Ga_Sr in Sr2GaTaO6 (strontium gallium tantalate) (I4/m) was studied in HSE06, where its ε(1+/1−) − E_v equals 2.93 eV and its E_c − ε(1+/1−) equals 2.73 eV. Within DD-RSH-CAM, N on O's site in CdGaON (Pca21) is found to have an ε(0/1−) − E_v of 1.40 eV and an E_c − ε(0/1−) of 0.68 eV. Sn on Si's site in α-quartz SiO2 (P3221) (in the growth that favours it most) was studied in r2SCAN with HSE06 band edges, where its E_form at the VBM (q = 0) equals 1.75 eV, its E_form at the VBM (q = -1) equals 7.84 eV and its E_form at the VBM (q = -2) equals 14.10 eV. V_Li in Li2Mg2(SO4)3 (Pbcn) was studied in r2SCAN with HSE06 band edges (remark: further charges may be stable), where its no-phonon line energy for electron trapping by the defect in charge state 0 equals 5.72 eV, its relaxation energy E_rel (electron capture, initial charge 0) equals 1.46 eV, its average phonon energy ⟨ħω⟩ for electron trapping at a defect of charge 0 equals 91 meV, its lower bound on the HR factor for electron capture at charge 0 equals 16.1, its classical energy barrier to non-radiative electron capture by the defect in charge state 0 equals 3.11 eV and its photoluminescence peak energy for radiative recombination of a conduction-band electron with the defect in charge state 0 equals 4.26 eV. C8H12CuN4O6V2 (P2_1/c) was studied in r2SCAN+rVV10, where its theoretical 1L band gap equals 1.82 eV and its theoretical minimum spin-conserving direct band gap of the monolayer equals 2.12 eV. H_i in K2ZrGe2O7 (C2/c) (growth conditions most conducive to defect formation) was studied in r2SCAN with HSE06 band edges, where its formation energy (E_F = E_g/2) equals 0.30 eV. Within r2SCAN+rVV10 with HSE06 band edges, P_S in ZrS3 (zirconium trisulphide) (P2_1/m) (crystallographic site 2e, x/a = 0.03, y/b = 0.25, z/c = 0.83) is found to have a ZPL position for hole capture by a center of charge -1 of 1.26 eV, a d_FC (hole capture, initial charge state -1) of 0.27 eV, a mean energy of the phonons coupled to hole capture by a centre of charge -1 of 34 meV, a lower limit of the Huang-Rhys parameter for hole capture at q = -1 of 7.8, a classical nonradiative hole-trapping barrier (defect charge -1 before capture) of 0.93 eV and a PL band maximum ħω_max for radiative capture of a VBM hole in charge state -1 of 1.00 eV. S on O's site in Ag2Mo2O7 (P-1) (site 2i at 0.14 0.75 0.84) was studied in r2SCAN with HSE06 band edges (remark: further charges may be stable), where its ε(1+/0) − E_v equals 0.85 eV and its E_c − ε(1+/0) equals 2.23 eV. Ga_Li in trigonal lithium metaniobate was studied in r2SCAN with HSE06 band edges (remark: further charges may be stable), where its ZPL position for hole capture by a center of charge +1 equals 4.43 eV, its d_FC (hole capture, initial charge state +1) equals 0.64 eV, its mean energy of the phonons coupled to hole capture by a centre of charge +1 equals 84 meV, its lower limit of the Huang-Rhys parameter for hole capture at q = +1 equals 7.6, its classical nonradiative hole-trapping barrier (defect charge +1 before capture) equals 5.66 eV and its PL band maximum ħω_max for radiative capture of a VBM hole in charge state +1 equals 3.79 eV. the FeIr4 (101) surface (I4/m) (outermost layer Fe, subsurface Ir and, on the other side, outermost layer Ir, subsurface Ir, Ir and Ir) was studied in r²SCAN, where its averaged surface energy E_surf equals 2.87 J m⁻² and its half the trace of the mean surface stress tensor (tensile positive) equals 1.6 N/m. the K2SrNb6Cl18 (0001) surface (R-3) (outermost layer half a layer of Sr, subsurface KCl3) was studied in r²SCAN, where its theoretical E_gap at the surface equals 1.03 eV. A neutral P vacancy in BiMg2O2(PO4) (Cmcm) (P-rich) was studied in r²SCAN, where its formation energy equals 13.57 eV. Within r²SCAN, a random alloy of Fe0.233Ta0.767B (Cmcm) is found to have a mean atomic volume of 10.7 Å³ per atom. Mg on Ga's site next to a vacancy of P in zinc-blende GaP (F-43m) was studied in HSE06 (remark: v_P(-3) can rearrange into a lower defect; v_P can rearrange into a lower defect; a lower state of v_P(-3) may be missing), where its E_b (Fermi energy at the conduction band edge, energy cost of separating the pair) equals -0.01 eV. Al on Sn's site in SnGeO4 (I41md) was studied in DD-RSH-CAM (remark: further charges may be stable), where its ε(0/1−) − E_v equals 1.79 eV and its E_c − ε(0/1−) equals 2.57 eV. Within r2SCAN with HSE06 band edges, interstitial H in monoclinic Dy2O3 (C2/m) (in the growth that favours it most) is found to have an E_form at the VBM (q = +1) of -1.53 eV and an E_form at the VBM (q = -1) of 5.16 eV. Within r²SCAN, the (210) surface of Pr2TiO5 (Pnma) (ending in 3 O over 2 O, from the bulk band edges) (remark: 4f levels left out) is found to have a conduction band minimum below the vacuum level of 2.29 eV. Within r2SCAN+rVV10 with HSE06 band edges, V_Br in PrOBr (praseodymium oxide bromide) (P4/nmm) (remark: 4f levels left out) is found to have an ε(1+/0) − E_v of 4.10 eV, an E_c − ε(1+/0) of 1.42 eV, an ε(0/1−) − E_v of 4.85 eV and an E_c − ε(0/1−) of 0.67 eV. the calcite-type indium(III) borate (10-17) surface (outermost layer half a layer of InO2, subsurface BO, from the bulk band edges) was studied in HSE06, where its VBM depth below vacuum equals 8.38 eV. Within r2SCAN with HSE06 band edges, Na on Au's site in NaAu(IO3)4 (P1) (in equilibrium with the phases into which the crystal would decompose) (remark: further charges may be stable) is found to have a formation energy (E_F = E_g/2) of 1.51 eV. Within r2SCAN+rVV10 with HSE06 band edges, S vacancy in Ba2GeSb4S10 (P42/mbc) (site 16i at 0.02 0.32 0.13, in the growth that favours it most) (remark: further charges may be stable) is found to have an E_form at the VBM (q = +2) of -0.40 eV, an E_form at the VBM (q = +1) of 0.27 eV and an E_form at the VBM (q = 0) of 0.82 eV. B_C in 4H-carborundum (2a position with (x, y, z) = (0, 0, 0.19)) was studied in r2SCAN with HSE06 band edges, where its ε(0/1−) − E_v equals 0.86 eV and its E_c − ε(0/1−) equals 2.28 eV. Experimentally, SiC (4H, P63mc) has a defect level above the valence band of 0.285 eV (for B, shallow acceptor) and a defect level above the valence band of 0.35 eV (for B, acceptor, shallow level). Within r2SCAN with HSE06 band edges, Be_B in α-lanthanum metaborate (lattice site 4e (0, 0.78, 0.25), growth environment where the defect forms most readily) (remark: further charges may be stable) is found to have an E_form at the VBM (q = 0) of 1.35 eV and an E_form at the VBM (q = -1) of 2.65 eV. Within HSE06, a Schottky pair in CaO (rock-salt) (remark: not checked against measurements) is found to have a formation energy for non-interacting defects with full formal charges of 5.71 eV. Within r²SCAN, the Ti3NiAl2O (110) surface (Fd-3m) (outermost layer Al, subsurface 2 Ti and, on the other side, outermost layer Ti2NiAl2O, subsurface Al) is found to have an averaged surface energy E_surf of 2.18 J m⁻² and a half the trace of the mean surface stress tensor (tensile positive) of 1.9 N/m. Within r²SCAN, the TiAl3-type VPt3 (101) surface (outermost layer Pt, subsurface V) is found to have an electron work function of 4.78 eV. Interstitial Se in chalcopyrite AgGaSe2 (I-42d) was studied in DD-RSH-CAM, where its ε(1+/0) − E_v equals 0.44 eV and its E_c − ε(1+/0) equals 1.45 eV. Within r²SCAN, the CuGeAsSe (10-11) surface (R3m) (outermost layer Cu, subsurface As) is found to have an electron work function of 5.20 eV. the full-Heusler Ru2VGa (100) surface (outermost layer half a layer of Ru, subsurface VGa) was studied in r²SCAN, where its electron work function equals 3.71 eV. Within r²SCAN, a neutral C vacancy in Y2Cr2C3 (C2/m) (site 2a at 0 0 0, C-rich) is found to have a formation energy of 1.66 eV. Within r2SCAN with HSE06 band edges, V_N in Sr5Ge2N6 (C2/c) (on the 8f position with (x, y, z) = (0.22, 0.07, 0.44)) is found to have a no-phonon line energy for electron trapping by the defect in charge state +2 of 1.74 eV, a relaxation energy E_rel (electron capture, initial charge +2) of 0.66 eV, an average phonon energy ⟨ħω⟩ for electron trapping at a defect of charge +2 of 49 meV, a lower bound on the HR factor for electron capture at charge +2 of 13.4, a classical energy barrier to non-radiative electron capture by the defect in charge state +2 of 0.44 eV and a photoluminescence peak energy for radiative recombination of a conduction-band electron with the defect in charge state +2 of 1.08 eV. Within r2SCAN+U+rVV10, the (100) facet of CsFeCl4 (caesium tetrachloroferrate(III)) (Pnma) (outermost layer Cl, subsurface Cs, from the bulk band edges) is found to have a conduction band minimum below the vacuum level of 4.26 eV.